Task: estimate the PET-OMat-S (machine-learned potential) result for orthorhombic Pd6Pt8CuMn in Cmmm, #65.
Answer: heat of formation -0.1 eV/atom

Task: estimate the DFT (LDA) result for a 2D sheet of monoclinic V2MnS6 in C2/m, #12 (1 layer) (remark: doubtful: it includes the strain energy of another functional's geometry).
Answer: heat of formation -0.9 eV/atom

Task: estimate the MS1 result for LaLuS3 in Pnma (remark: doubtful: it includes the strain energy of another functional's geometry).
Answer: heat of formation -2.3 eV/atom

Q: What does DFT-HSE06 give for Ba2YTaO6 in I4/m?
A: The heat of formation is -3.3 eV/atom.